Computed values

Within HSE06 hybrid DFT, a vanadium substitutional on Zr in BaZrO3 (I4/mcm) (1/8 substitution) is found to have a substitution energy of 3.13 eV.
Within SOGGA, a Rh substitutional on Ta (Rh_Ta) (site 1 of 2) in 6R-TaSe2 (1/8 substitution) (remark: doubtful: it includes the strain energy of another functional's geometry) is found to have a substitution energy of 1.03 eV.
Within MS2, As substituting for P in CaAuP (P63/mmc) (1 in 8) is found to have a substitution energy of -0.10 eV.
Li substituting for Au (site 4 of 5) in Mg3Au12In (P4/mmm) (1 in 24) was studied in MACE-MPA-0 (machine-learned potential), where its substitution energy equals -0.65 eV.